Calculated properties

heavily Se-doped AlN (P6₃mc) at a doping level of 6.7×10²⁰ cm⁻³ (1.39% of N replaced), periodic array of neutral dopants, at the undoped r2SCAN lattice, a competing form, site symmetry 3m by r2SCAN meta-GGA (remark: not checked against measurements) => energy relative to the preferred form with site symmetry m 0.47 eV, mean nearest-neighbor distance of Se 2.310 Å, shortest nearest-neighbor distance of Se 2.304 Å, longest nearest-neighbor distance of Se 2.330 Å, displacement of Se from the lattice site 0.03 Å, magnetic moment per dopant 0.78 μB
bulk ZnO (P63mc) in which molybdenum occupies 6.25% of the zinc positions (impurity density 2.6×10²¹ cm⁻³), periodic array of neutral dopants, at the undoped r2SCAN lattice, a competing form, site symmetry 3m by r2SCAN meta-GGA (remark: not checked against measurements) => energy relative to the preferred form with site symmetry m 0.20 eV, mean nearest-neighbor distance of Mo 2.039 Å, shortest nearest-neighbor distance of Mo 2.035 Å, longest nearest-neighbor distance of Mo 2.050 Å, displacement of Mo from the lattice site 0.24 Å, magnetic moment per dopant 3.06 μB